Ir₃Mn₂La (P6/mmm)
functional: r2SCAN meta-GGA
ħω_p (intraband, unscreened): 4.18 eV
unscreened plasma energy (minimum over polarisation directions): 3.69 eV
energy of the lowest plasmon mode: 10.12 eV
−ε′/ε″ (633 nm): 0.24
α_s (opaque sample): 37 %
light transmittance τ_v of a 10 nm layer: 19 %